DFT results

At the r2SCAN+rVV10 level, NF3 adsorbate on F-modified α-cristobalite SiO2(101) (F: 4.9 nm⁻²) (0.61 intact molecules per nm²) shows a surface deformation energy of 0.00 eV, a ΔE_def of the adsorbate of 0.00 eV, an adsorbate-surface interaction energy relative to the deformed fragments of -0.24 eV, a nonlocal dispersion component of E_ads of -0.15 eV, a ΔE_ZPE on adsorption of 0.02 eV and a maximum harmonic frequency of the adsorbate of 1051 cm-1.
At the r2SCAN+rVV10 level, MoO2Cl2 adsorption on GaN(0001) with F coverage of three quarters relative to the top Ga atoms (0.95 intact molecules per nm²) (remark: the slab has an unscreened polarization field; a bond of the surface opens) shows a surface deformation energy of 1.21 eV, a ΔE_def of the adsorbate of 0.60 eV, an adsorbate-surface interaction energy relative to the deformed fragments of -4.04 eV, a nonlocal dispersion component of E_ads of -0.44 eV, a ΔE_ZPE on adsorption of 0.05 eV and a maximum harmonic frequency of the adsorbate of 932 cm-1.
At the r2SCAN+rVV10 level, SiHCl3 on unpassivated hexagonal La2O3(0001) (0.83 intact molecules per nm²) (remark: at best metastable, as a reacted form is lower in r2SCAN+rVV10) shows a surface deformation energy of 0.67 eV, a ΔE_def of the adsorbate of 1.90 eV, an adsorbate-surface interaction energy relative to the deformed fragments of -4.14 eV, a nonlocal dispersion component of E_ads of -0.37 eV, a ΔE_ZPE on adsorption of 0.02 eV and a maximum harmonic frequency of the adsorbate of 2008 cm-1.
According to r2SCAN+rVV10, HBr on GaAs(100)-(2×2) capped by As-S mixed dimers (0.78 intact molecules per nm²) has a surface deformation energy of 0.03 eV, a ΔE_def of the adsorbate of 0.04 eV, an adsorbate-surface interaction energy relative to the deformed fragments of -0.48 eV, a nonlocal dispersion component of E_ads of -0.16 eV, a ΔE_ZPE on adsorption of 0.03 eV and a maximum harmonic frequency of the adsorbate of 1959 cm-1.
At the r2SCAN+rVV10 level, MoF6 adsorbed on amine-functionalized monoclinic HfO2(001) with bridging NH2 and bridging OH at 3.8 and 3.8 per nm², respectively (0.95 intact molecules per nm²) (remark: the surface is metastable, as it has a lower form; at best metastable, as a reacted form is lower in r2SCAN+rVV10) shows a surface deformation energy of 2.30 eV, a ΔE_def of the adsorbate of 3.37 eV, an adsorbate-surface interaction energy relative to the deformed fragments of -7.12 eV and a nonlocal dispersion component of E_ads of -0.51 eV.
According to r2SCAN+rVV10, SiH2I2 adsorbed on fluorinated anatase TiO2(101), with 5.2 terminal F and 5.2 bridging F per nm² (coverage 0.86 per nm², intact) (remark: at best metastable, as a reacted form is lower in r2SCAN+rVV10) has a surface deformation energy of 0.01 eV, a ΔE_def of the adsorbate of 0.00 eV, an adsorbate-surface interaction energy relative to the deformed fragments of -0.45 eV, a nonlocal dispersion component of E_ads of -0.33 eV, a ΔE_ZPE on adsorption of 0.01 eV and a maximum harmonic frequency of the adsorbate of 2269 cm-1.
At the r2SCAN+rVV10 level, acetic acid adsorbed on bare zinc-blende ZnS(110) (0.82 intact molecules per nm²) shows a surface deformation energy of 0.17 eV, a ΔE_def of the adsorbate of 0.08 eV, an adsorbate-surface interaction energy relative to the deformed fragments of -1.34 eV and a nonlocal dispersion component of E_ads of -0.23 eV.
According to r2SCAN+rVV10, ZrCp(NMe2)3 adsorbed on hydroxylated bixbyite In2O3(111), with 3.4 bridging OH per nm² (0.56 intact molecules per nm²) (remark: a bond of the surface opens) has a surface deformation energy of 1.81 eV, a ΔE_def of the adsorbate of 1.82 eV, an adsorbate-surface interaction energy relative to the deformed fragments of -5.39 eV and a nonlocal dispersion component of E_ads of -1.05 eV.
According to r2SCAN+rVV10, NF3 on unpassivated, bare Ni(111) (1.20 intact molecules per nm²) (remark: at best metastable, as a reacted form is lower in r2SCAN+rVV10) has a surface deformation energy of 0.10 eV, a ΔE_def of the adsorbate of 0.01 eV, an adsorbate-surface interaction energy relative to the deformed fragments of -0.54 eV, a nonlocal dispersion component of E_ads of -0.25 eV, a ΔE_ZPE on adsorption of 0.00 eV and a maximum harmonic frequency of the adsorbate of 794 cm-1.
At the r2SCAN+rVV10 level, aniline adsorbed on Ge(111), with one Cl on each top Ge atom (coverage 0.80 per nm², intact) shows a surface deformation energy of 0.01 eV, a ΔE_def of the adsorbate of 0.00 eV, an adsorbate-surface interaction energy relative to the deformed fragments of -0.42 eV and a nonlocal dispersion component of E_ads of -0.26 eV.
At the r2SCAN+rVV10 level, Si(OEt)4 adsorbed on bare Pd(111) (0.95 intact molecules per nm²) shows a surface deformation energy of 0.02 eV, a ΔE_def of the adsorbate of 0.18 eV, an adsorbate-surface interaction energy relative to the deformed fragments of -1.91 eV and a nonlocal dispersion component of E_ads of -0.99 eV.
According to r2SCAN+rVV10, SiMe3(NHSiMe3) adsorbed on Si0.5Ge0.5(100)-(2×1), with one Cl on each dimer atom (0.82 intact molecules per nm²) (remark: one random arrangement of the alloy) has a surface deformation energy of 0.00 eV, a ΔE_def of the adsorbate of 0.01 eV, an adsorbate-surface interaction energy relative to the deformed fragments of -0.50 eV and a nonlocal dispersion component of E_ads of -0.37 eV.
According to r2SCAN+rVV10, C2H4 on F-terminated monoclinic ZrO2(-111), 18.0 F per nm² (0.75 intact molecules per nm²) (remark: the surface is metastable, as it has a lower form) has a surface deformation energy of 0.13 eV, a ΔE_def of the adsorbate of 0.00 eV, an adsorbate-surface interaction energy relative to the deformed fragments of -0.61 eV, a nonlocal dispersion component of E_ads of -0.23 eV, a ΔE_ZPE on adsorption of 0.07 eV and a maximum harmonic frequency of the adsorbate of 3235 cm-1.
According to r2SCAN+rVV10, Ta(NtBu)(NEt2)3 adsorbed on Si(110), with one H on each top Si atom (0.60 intact molecules per nm²) has a surface deformation energy of 0.01 eV, a ΔE_def of the adsorbate of 0.05 eV, an adsorbate-surface interaction energy relative to the deformed fragments of -0.83 eV and a nonlocal dispersion component of E_ads of -0.68 eV.